We ran binary-encounter-Bethe (BEB) theory on G0W0 levels//ωB97X-D3(BJ) on gaseous ZrCl3I (name: trichloroiodozirconium) (remark: not checked against measurements) and found that its electron-impact total ionization cross section (TICS) at 100 eV is 18.3 Å², its electron-impact total ionization cross section (TICS) at 200 eV is 13.9 Å², its electron-impact total ionization cross section (TICS) at 500 eV is 7.87 Å² and its electron-impact total ionization cross section (TICS) at 1000 eV is 4.70 Å².